{"formula": "nickel monosilicide", "sg": "Pnma", "case": "platinum atoms randomly occupying nickel lattice sites, 24% of Ni sites, equivalent to 12.0 per 100 total lattice sites", "xc": "r2SCAN on PBEsol geometries", "approximate relative contribution of nickel to the PDOS at EF [%]": 67, "approximate relative contribution of silicon to the PDOS at EF [%]": 20, "approximate relative contribution of platinum to the PDOS at EF [%]": 13}
{"formula": "trititanium aluminide", "sg": "P6₃/mmc", "case": "site-exchange disorder, S_LRO = 0.75, versus 1 for the ordered crystal and 0 for random site occupancy", "xc": "r2SCAN on PBEsol geometries", "approximate relative contribution of titanium to the PDOS at EF [%]": 99, "approximate relative contribution of aluminum to the PDOS at EF [%]": 1}
{"formula": "tantalum metal", "sg": "Im3̄m", "case": "randomly distributed H interstitials, 12.0 for every 100 atomic sites of the perfect crystal", "xc": "r2SCAN on PBEsol geometries", "approximate relative contribution of tantalum to the PDOS at EF [%]": 100, "approximate relative contribution of hydrogen to the PDOS at EF [%]": 0.0}
{"formula": "aluminum", "sg": "Fm3̄m", "case": "phosphorus atoms randomly occupying aluminum lattice sites, 5.8 for every 100 atomic sites of the perfect crystal", "xc": "r2SCAN on PBEsol geometries", "approximate relative contribution of aluminum to the PDOS at EF [%]": 89, "approximate relative contribution of phosphorus to the PDOS at EF [%]": 11}
{"formula": "Al3Ni", "sg": "Pnma", "case": "randomly placed Al atoms on Ni sites, 6.2 per 100 lattice sites, or 25% of the Ni sites", "xc": "r2SCAN on PBEsol geometries", "remark": "many defects may have changed form on relaxing; a cell changed shape, which a film might not allow", "approximate relative contribution of aluminum to the PDOS at EF [%]": 44, "approximate relative contribution of nickel to the PDOS at EF [%]": 56}
{"formula": "dimolybdenum nitride", "sg": "I4₁/amd", "case": "randomly distributed N vacancies, 9% of N sites, equivalent to 3.1 per 100 total lattice sites", "xc": "r2SCAN on PBEsol geometries", "remark": "the perfect host distorts too; even the perfect host changes shape in PBEsol, so it may not keep this structure", "approximate relative contribution of molybdenum to the PDOS at EF [%]": 96, "approximate relative contribution of nitrogen to the PDOS at EF [%]": 4}
{"formula": "titanium", "sg": "P6₃/mmc", "case": "randomly distributed B interstitials, 3.1 for every 100 atomic sites of the perfect crystal", "xc": "r2SCAN on PBEsol geometries", "approximate relative contribution of titanium to the PDOS at EF [%]": 100, "approximate relative contribution of boron to the PDOS at EF [%]": 0.0}
{"formula": "tungsten", "sg": "Im3̄m", "case": "randomly distributed O interstitials, 6.0 for every 100 atomic sites of the perfect crystal", "xc": "r2SCAN on PBEsol geometries", "approximate relative contribution of tungsten to the PDOS at EF [%]": 99, "approximate relative contribution of oxygen to the PDOS at EF [%]": 1}
{"formula": "MoSi2", "sg": "I4/mmm", "case": "randomly placed P atoms on Si sites, 12.2 per 100 lattice sites, or 18% of the Si sites", "xc": "r2SCAN on PBEsol geometries", "approximate relative contribution of molybdenum to the PDOS at EF [%]": 72, "approximate relative contribution of silicon to the PDOS at EF [%]": 20, "approximate relative contribution of phosphorus to the PDOS at EF [%]": 8}
{"formula": "NiAl", "sg": "Pm-3m", "case": "randomly placed Ni vacancies, 2.8 per 100 lattice sites, or 6% of the Ni sites", "xc": "r2SCAN on PBEsol geometries", "approximate relative contribution of nickel to the PDOS at EF [%]": 91, "approximate relative contribution of aluminum to the PDOS at EF [%]": 9}
{"formula": "tantalum mononitride", "sg": "P6̄m2", "case": "chlorine atoms randomly occupying nitrogen lattice sites, 6% of N sites, equivalent to 2.9 per 100 total lattice sites", "xc": "r2SCAN on PBEsol geometries", "approximate relative contribution of tantalum to the PDOS at EF [%]": 98, "approximate relative contribution of nitrogen to the PDOS at EF [%]": 2, "approximate relative contribution of chlorine to the PDOS at EF [%]": 0.0}
{"formula": "ruthenium aluminide", "sg": "Pm3̄m", "case": "randomly distributed N interstitials, 11.8 for every 100 atomic sites of the perfect crystal", "xc": "r2SCAN on PBEsol geometries", "approximate relative contribution of ruthenium to the PDOS at EF [%]": 96, "approximate relative contribution of aluminum to the PDOS at EF [%]": 0.0, "approximate relative contribution of nitrogen to the PDOS at EF [%]": 4}
{"formula": "iridium", "sg": "Fm3̄m", "case": "randomly distributed C interstitials, 5.8 for every 100 atomic sites of the perfect crystal", "xc": "r2SCAN on PBEsol geometries", "approximate relative contribution of iridium to the PDOS at EF [%]": 100, "approximate relative contribution of carbon to the PDOS at EF [%]": 0.0}
{"formula": "titanium disilicide", "sg": "Fddd", "case": "carbon atoms randomly occupying silicon lattice sites, 18% of Si sites, equivalent to 11.9 per 100 total lattice sites", "xc": "r2SCAN on PBEsol geometries", "remark": "the lattice partly rebuilt itself on relaxing", "approximate relative contribution of titanium to the PDOS at EF [%]": 81, "approximate relative contribution of silicon to the PDOS at EF [%]": 15, "approximate relative contribution of carbon to the PDOS at EF [%]": 4}
{"formula": "Ta₃₀Si₄₅N₂₅ in the amorphous state", "case": "quenched from the melt", "xc": "r2SCAN on PBEsol geometries", "remark": "a learned potential made the glass", "rough relative contribution of tantalum to the PDOS at the Fermi level [%]": 76, "rough relative contribution of silicon to the PDOS at the Fermi level [%]": 16, "rough relative contribution of nitrogen to the PDOS at the Fermi level [%]": 8}
{"formula": "Os₂Al₃ intermetallic", "sg": "I4/mmm", "case": "randomly distributed Al vacancies, 10% of Al sites, equivalent to 6.0 per 100 total lattice sites", "xc": "r2SCAN on PBEsol geometries", "approximate relative contribution of aluminum to the PDOS at EF [%]": 3, "approximate relative contribution of osmium to the PDOS at EF [%]": 97}